formula  space group  theory  principal EFG component V$_{zz}$ at the Sb site [×10²¹ V/m²]  antimony electric field gradient (EFG) asymmetry parameter  Sb quadrupolar coupling magnitude [MHz]  highest zero-field quadrupole resonance frequency of the Sb nuclei [MHz]
Au$_2$AcRbSb$_2$  P$\bar{3}$m1, trigonal  r2SCAN+rVV10  -25.6  0.00  336  101